Calculated properties

[PET-OMat-S (machine-learned potential)] CoCu₃Ni₄ (P4/mmm): volume = 11.1 Å³/atom